Simulation summary

r²SCAN on HSE06 geometries run on alpha-Al2O3 in R-3c, F on O's site next to Mg on Al's site, charge +1, spin 1/2, about C1 symmetry, nucleus: O with 4 Al at 1.87 to 2.03 Å, 2.49 Å from the atom with the most spin (remark: HSE06, which gave the structure, may spread the hole too far; in a test radical the isotropic part was over 25% off the all-electron value) finished: isotropic ¹⁷O hyperfine coupling a = -22.2 MHz, axial ¹⁷O hyperfine coupling b (A∥ = a + 2b) = -27.1 MHz
HSE06 run on baddeleyite-type HfO2, defect pair of a W-for-Hf substitution and a C-for-O substitution, charge -1, spin 1/2, on the O site with 4 Hf at a mean 2.20 Å, about C1 symmetry, nucleus: O with 1 W at 2.14 Å and 3 Hf at 2.15 to 2.29 Å, 2.14 Å from the atom with the most spin finished: isotropic ¹⁷O hyperfine coupling a = -4.67 MHz, axial ¹⁷O hyperfine coupling b (A∥ = a + 2b) = -3.58 MHz, quadrupole coupling eQVzz/h of ¹⁷O = -1.56 MHz, field-gradient asymmetry η = 0.31, net spin on the atom (in its Voronoi cell) = 0.029 electrons, net p spin on the atom (in its PAW sphere) = 0.007 electrons
HSE06 run on monoclinic ZrO2, Ir-for-Zr substitution, charge +1, spin 1, about C1 symmetry, nucleus: O with 1 Ir at 1.85 Å and 2 Zr at 2.18 to 2.27 Å, 1.85 Å from the atom with the most spin (remark: the ground state is unsure) finished: isotropic ¹⁷O hyperfine coupling a = -13.0 MHz, axial ¹⁷O hyperfine coupling b (A∥ = a + 2b) = 13.1 MHz, quadrupole coupling eQVzz/h of ¹⁷O = -4.36 MHz, field-gradient asymmetry η = 0.14, net spin on the atom (in its Voronoi cell) = 0.304 electrons, net s spin on the atom (in its PAW sphere) = 0.005 electrons
r²SCAN on HSE06 geometries run on HfZrO4 in #7, defect pair of a N-for-O substitution and a F-for-O substitution, polar orthorhombic phase, Hf and Zr in alternate (001) planes, charge -1, spin 1/2, on the O site with 1 Hf and 2 Zr at a mean 2.11 Å and the O site with 2 Hf and 2 Zr at a mean 2.19 Å, about C1 symmetry, nucleus: O with 2 Hf at 2.13 to 2.18 Å and 2 Zr at 2.14 to 2.18 Å, 2.18 Å from the atom with the most spin (remark: in a test radical the isotropic part was over 25% off the all-electron value) finished: isotropic ¹⁷O hyperfine coupling a = -7.01 MHz, axial ¹⁷O hyperfine coupling b (A∥ = a + 2b) = -6.40 MHz
r²SCAN on HSE06 geometries run on α-quartz SiO2 in #154, defect pair of a Zr-for-Si substitution and a S-for-O substitution, charge -1, spin 1/2, about C1 symmetry, nucleus: O with 2 Si at 1.61 to 1.62 Å, 3.49 Å from the atom with the most spin (remark: in a test radical the isotropic part was over 25% off the all-electron value) finished: isotropic ¹⁷O hyperfine coupling a = -14.9 MHz, axial ¹⁷O hyperfine coupling b (A∥ = a + 2b) = -0.97 MHz
PBEsol on HSE06 geometries run on cubic Y2O3 in #206, defect pair of a Zr-for-Y substitution and a Hf-for-Y substitution, charge +1, spin 1/2, on the Y site with 6 O at a mean 2.28 Å and the Y site with 6 O at a mean 2.28 Å, about C1 symmetry, nucleus: O with 4 Y at 2.23 to 2.30 Å, 4.45 Å from the atom with the most spin finished: isotropic ¹⁷O hyperfine coupling a = -9.78 MHz, axial ¹⁷O hyperfine coupling b (A∥ = a + 2b) = -2.73 MHz, quadrupole coupling eQVzz/h of ¹⁷O = -0.77 MHz, net spin on the atom (in its Voronoi cell) = 0.051 electrons
r²SCAN on HSE06 geometries run on β-Ga2O3, Nb-for-Ga substitution, charge +1, spin 1/2, on the Ga site with 6 O at a mean 2.00 Å, about Cs symmetry, nucleus: O with 3 Ga at 1.88 to 2.08 Å and 1 Nb at 2.14 Å, 2.14 Å from the atom with the most spin, mean of 2 alike (remark: in a test radical the isotropic part was over 25% off the all-electron value) finished: isotropic ¹⁷O hyperfine coupling a = -4.68 MHz, axial ¹⁷O hyperfine coupling b (A∥ = a + 2b) = -2.32 MHz
DD-PBE0 on HSE06 geometries run on HfSiO4 in #141, defect pair of a Hf vacancy and a Ti-for-Hf substitution, charge -1, spin 1/2, about C1 symmetry, nucleus: O with 1 Si at 1.58 Å and 1 Hf at 2.00 Å, 2.9 Å from the atom with the most spin (remark: this charge is never the stable one) finished: isotropic ¹⁷O hyperfine coupling a = -3.77 MHz, axial ¹⁷O hyperfine coupling b (A∥ = a + 2b) = -3.84 MHz, quadrupole coupling eQVzz/h of ¹⁷O = -3.96 MHz, net spin on the atom (in its Voronoi cell) = 0.020 electrons